As measured, InP (F-43m) has a band gap of 1.34 eV (zincblende, 298 K, direct). GW (G0W0@PBE) predicts that indium(III) phosphide has a calculated band gap of 1.3 eV.

PET-OMat-S (machine-learned potential) predicts that Al6N5Sb (space group Cm) has a volume of 13 Å³/atom.

Experiment gives AlN (P63mc) a density of 3.25 g/cm³ (ceramic) and a = 3.112, c = 4.981 Å (wurtzite). GGA-PBEsol predicts that aluminum nitride has a density of 3.230 g/cm³, a mean distance to the nearest neighbour of 1.896 Å, a lattice constant a of 3.121 Å, a lattice constant c of 4.996 Å and a shortest distance from Al to another atom of 1.896 Å.

GGA-PBEsol predicts that V2TaCrC4 (space group C2/m) (on the lattice of V2TaMoC4) has a mean distance to the nearest neighbour of 2.058 Å and a mean distance from the Cr site to its 6 nearest neighbours of 2.122 Å.

r²SCAN gives MnBi2O4 (space group P4/ncc) a largest spin moment on one atom of 4.360 μB.

WC gives a sheet of ZrNCl (-1.2% biaxial strain in its plane) a calculated band gap of 1.8 eV.

SevenNet-l3i5 (machine-learned potential) predicts that Ge3Sc2Se3Te3 (space group C2/m) has a bulk modulus of 44 GPa.

GGA-PBEsol gives ordered Cd0.5Zn0.5Se0.5Te0.5 (space group P3m1) (-0.5% biaxial strain in the (0001) plane) a volume of 28 Å³/atom.

HSE gives ZnCdCuO3 (space group P4mm) (remark: doubtful: a missing or small moment may come from starting with too little spin, or none) a net magnetic moment of 0.0 μB/atom.

Buckingham (force field) gives rutile titania (-1.6% uniaxial strain along [001]) an energy relative to the unstrained cell of 3.011 meV/atom and a uniaxial stress, positive in tension of -5.972 GPa.

GGA-PBEsol gives C2S (space group P21/c) (-3% uniaxial strain along [100]) an energy relative to the unstrained cell of 4.482 meV/atom and a uniaxial stress, positive in tension of -3.359 GPa.

WC+SOC gives a sheet of NbSSe (-0.75% biaxial strain in its plane) a density of states within about 0.2 eV of the Fermi level of 0.900 states/eV per atom.